Calculated properties

compound & symmetry & case & theory & remark & energy of formation [eV] \\
\hline
Sn5Si & P-3m1 & neutral Si-on-Sn antisite (site 2 of 5), 36-atom cell, Sn-rich & PET-OMat-S (machine-learned potential) & - & -0.21 \\
PtNi3Al4 & P4/mmm & neutral vacant aluminum site (Va_Al) (13-fold site), 32-atom supercell, elemental reference states & PBEsol & - & 2.00 \\
YRu3B2 & P6/mmm & neutral vacant ruthenium site (Va_Ru), 36-atom supercell, elemental reference states & PBEsol & - & 2.65 \\
InGa3Al2N6 & P3m1 & neutral interstitial oxygen atom (O_i), 36-atom supercell, elemental reference states & PBE+D3(BJ) & doubtful: it includes the strain energy of another functional's geometry & 0.40 \\
TiMnPd2Sb2 & R3m & neutral antisite palladium on the titanium sublattice (Pd_Ti), 24-atom supercell, elemental reference states & LDA & - & 1.19 \\
β-Bi2Ti4O11 & - & neutral interstitial titanium (Ti_i), 34-atom supercell, elemental reference states & PBE & - & -0.02 \\
ordered Mg0.5Zn0.5O & C2/m & neutral vacant oxygen site (Va_O) (next to 3 Mg and 3 Zn), 32-atom supercell, elemental reference states & MACE-MPA-0 (machine-learned potential) & - & 5.52 \\
GaAl5N6 & Cm & neutral interstitial aluminum (Al_i), 24-atom supercell, elemental reference states & SCAN & doubtful: it includes the strain energy of another functional's geometry & 7.01 \\